{"compound": "Ni3Rh2", "system": "(0001) thin film, about 10 Å thick ({111} on the underlying cubic axes), with Cu for the outermost Ni", "method": "hybrid DFT (HSE06)", "electronic DOS in a window of about ±0.2 eV centered on the Fermi energy [states/eV per atom]": 0.377, "spin polarisation near the Fermi level [%]": -10.81, "maximum spin magnetic moment on a single atom [μ_B]": 1.235}
{"compound": "(110) AlRu3Ta2 surface", "space_group": "P4/mmm", "system": "8.8 Å film", "method": "optB88-vdW", "remark": "doubtful", "electronic DOS in a window of about ±0.2 eV centered on the Fermi energy [states/eV per atom]": 0.488}
{"compound": "(100) Zn3Cu2 surface", "space_group": "Fdd2", "system": "8.7 Å film", "method": "DFT (r2SCAN)", "electronic DOS in a window of about ±0.2 eV centered on the Fermi energy [states/eV per atom]": 0.300}
{"compound": "(110) Al3Co2Ti surface", "space_group": "P4/mmm", "system": "9.9 Å film", "method": "DFT (r2SCAN)", "electronic DOS in a window of about ±0.2 eV centered on the Fermi energy [states/eV per atom]": 0.760}